According to DFT-r2SCAN, the (10-10) surface of Hf2Ni4ZnAl (P-3m1) (3.5 Å film) (remark: doubtful) has a density of electronic states g(E) within roughly 0.2 eV on either side of the Fermi level of 0.841 states/eV per atom.
According to HISS, the Zr3C2O (010) surface (C2/m) (4.9 Å film) (remark: doubtful: it includes the strain energy of another functional's geometry) has a surface formation energy of 2.65 J m⁻².
According to DFT-HSE06, LaO2 (Immm) has a cell volume per atom of 16.4 Å^3/atom.
According to DFT-r2SCAN, ZnMnSiO5 (P-1) (remark: not the ground state) has a maximum spin magnetic moment on a single atom of 2.641 Bohr magnetons.
At the r2SCAN+rVV10+SOC level, a neutral Ti-on-Te antisite in TiPd9Te2 (P4/mmm) (24-atom cell) shows a density of electronic states g(E) within roughly 0.4 eV on either side of the Fermi level of 0.617 states/eV per atom.
According to DFT-HSE06, the (010) surface of HgZn2Te3 (Imm2) (6.6 Å film) has a theoretical minimum direct band gap of 2.065 eV.
According to DFT-PBEsol, a neutral vacant Sr site (Va_{Sr}) (site 2 of 2) in ordered Sr0.75Ca0.25F2 (I4/mmm) (48-atom cell, from the pure elements) has a formation enthalpy of 13.90 eV.
At the r2SCAN+D3(BJ) level, a neutral vacant Rh site (Va_{Rh}) in RhPO5 (C2/c) (28-atom cell) shows a density of electronic states g(E) within roughly 0.4 eV on either side of the Fermi level of 0.300 states/eV per atom, a near-E_F spin polarization of -63.46 %, a total magnetic moment per cell of 3 Bohr magnetons and a maximum spin magnetic moment on a single atom of 0.878 Bohr magnetons.
According to SevenNet-l3i5 (machine-learned potential), the Li4SeO5 (001) surface (C2/c) (15.5 Å film) has a surface formation energy of 0.58 J m⁻².
According to rVV10, Fe substituting for Bi (site 4 of 4) in Bi8Te3 (C2/m) (1 in 24) (remark: doubtful) has an energy of substitution of 2.50 eV.
At the DFT-PBEsol level, PdZrGe (Pnma) shows a Voigt–Reuss–Hill shear modulus of 85.70 GPa, a Young's modulus E in the Hill approximation of 219.5 GPa, a Poisson's ratio (Voigt–Reuss–Hill average) of 0.281, an aggregate compressional wave velocity V_P of 5.606 km s⁻¹, a transverse sound velocity v_t of the polycrystalline aggregate of 3.096 km s⁻¹ and a Debye temperature (elastic) of 401.6 K.
At the r2SCAN+D3(BJ)-ATM level, the AlWNbTi (110) surface (P4mm) (4.6 Å film) shows a work function of 4.71 eV.
At the MACE-MPA-0+D3(BJ) (machine-learned potential) level, Se substituting for O in 2H-CuAlO2 (P63/mmc) (1 in 16) shows an energy of substitution of 5.92 eV.
At the DFT-r2SCAN level, InAlBaPo4 (I222) shows a bulk modulus B of 22 GPa.
According to DFT-PBEsol, CaCs2ClI3 (Immm) (remark: without LO-TO splitting) has a maximum zone-center phonon frequency (no LO-TO splitting) of 263 cm⁻¹.
According to PBEsol+DMFT, a neutral Co-on-Al antisite defect (Co_{Al}) (site 5 of 5) in Al5Ni3PtCo (P4mm) (40-atom cell) has a largest long-lived d-shell local moment in the paramagnetic state of 1.485 Bohr magnetons and a largest instantaneous d-shell magnetic moment of 1.803 Bohr magnetons.